Simulation summary

1. YCoSi2 (space group Cmcm): LAK (remark: not checked against measurements) Fermi surface area summed over both spins 23.8 Å⁻², mean Fermi velocity 5.80 ×10⁵ m/s, density of states at the Fermi level 0.421 states/(eV atom)